Formula & Symmetry & Theory & Result \\
\hline
(H3O)F & Pnma & r2SCAN+rVV10 & EFG tensor eigenvalue V$_{zz}$ for O -11.6 ×10²¹ V/m²; electric field gradient asymmetry η at the oxygen nucleus 0.03; abs(C$_Q$) for O 7.21 MHz; frequency of the uppermost O NQR line 2.16 MHz; EFG tensor eigenvalue V$_{zz}$ for F -6.32 ×10²¹ V/m²; electric field gradient asymmetry η at the fluorine nucleus 0.03 \\
zinc phosphorus triselenide (Zn$_2$P$_2$Se$_6$) & R$\bar{3}$ & r2SCAN+rVV10 & basal-plane hole effective mass 0.46 m_e \\
Sr$_3$ZrTi$_2$O$_9$ & C2/m & r2SCAN+SOC & spin splitting ΔE$_{VB}$ 0.00 meV; valence-band spin-splitting strength α$_v$ 0.00 eV Å; SOC-induced conduction-band spin splitting 0.00 meV; CB spin-splitting coefficient α 0.00 eV Å \\
ScCoP & Pnma & r2SCAN & Sc 3d PDOS at E$_F$ (states/eV/Sc atom) 0.31; Co 3d PDOS at E$_F$ (states/eV/Co atom) 0.45; P 3p PDOS at E$_F$ (states/eV/P atom) 0.10 \\
MgNi$_3$Ga$_2$ & P6/mmm & r2SCAN & electron occupation of the 3d subshell per nickel atom 8.9; nickel 3d band centre (filled states only, Fermi level at zero) -1.98 eV; electron occupation of the 4s subshell per gallium atom 1.3; gallium 4s band centre (filled states only, Fermi level at zero) -6.73 eV; electron occupation of the 4p subshell per gallium atom 2.5; gallium 4p band centre (filled states only, Fermi level at zero) -3.54 eV \\
Ca$_4$Ga$_2$Sn$_5$ & P2/m & r2SCAN & plasma frequency 4.70 eV; Fermi-surface rms average of v$_F$ 7.58 ×10⁵ m/s; ρλ 18.2 ×10⁻¹⁶ Ω m²; minimum unscreened plasma frequency 2.90 eV; maximum plasma frequency 6.52 eV; resistivity–mean free path product along the best axis 11.0 ×10⁻¹⁶ Ω m² \\
Y$_2$IrPd$_3$In$_2$ & P3m1 & r2SCAN & avg. Bader charge (Y) 1.76 e; avg. Bader charge (Ir) -1.48 e; avg. Bader charge (Pd) -0.94 e; avg. Bader charge (In) 0.39 e \\
Cs$_3$Tm(PO$_4$)$_2$ & P$\bar{3}$m1 & r2SCAN & formation energy per atom -2.81 eV atom⁻¹ \\
I6K2Th & No. 162 & r2SCAN+rVV10 & calculated energy gap 3.56 eV \\
NaLa$_2$BiO$_6$ & P2$_1$/c & r2SCAN+SOC & spin splitting ΔE$_{VB}$ 0.00 meV; valence-band spin-splitting strength α$_v$ 0.00 eV Å; SOC-induced conduction-band spin splitting 0.00 meV; CB spin-splitting coefficient α 0.00 eV Å \\
Zr$_2$CuIn$_3$ & Cm & r2SCAN & formation energy per atom -0.29 eV atom⁻¹ \\
NTP (NaTi$_2$(PO$_4$)$_3$) & R$\bar{3}$c & r2SCAN & nearest-neighbour P–O distance 1.53 Å; nearest-neighbour Ti–O distance 1.91 Å; nearest-neighbour Na–O distance 2.43 Å \\
Ba2CdPoO6 & Fm-3m & r2SCAN shifted to the HSE06 gap+SOC & long-wavelength refractive index 2.23; ε$_∞$ 4.95; real refractive index (589 nm) 2.36; direct-transition absorption onset at α = 1 × 10⁴ cm⁻¹ 1.61 eV; calculated absorption edge offset above E$_g$ 0.71 eV; direct-transition absorption onset at α = 10 × 10⁴ cm⁻¹ 2.93 eV \\
Pt$_3$Cu$_8$ & C2/m & r2SCAN & real part of the relative permittivity at 633 nm -9.6; Im(ε) at 633 nm 18 \\
YRhO$_3$ & Pnma & r2SCAN & m$_e$* 2.90 m_e \\
Sr3Zn2P4 & C2/m & r2SCAN & elastic stiffness constant C$_{46}$ 6.2 GPa \\